DFT results

We ran HSE on Ca2H3Br (P-3m1) (remark: without LO-TO splitting) and found that its highest phonon wavenumber at q = 0 (without LO–TO splitting) is 1080 cm^-1. We ran OFR2 on RuSi2 (I4/mcm, tetragonal) and found that its N(E) within ~0.2 eV of E_F is 0.427 states/eV per atom.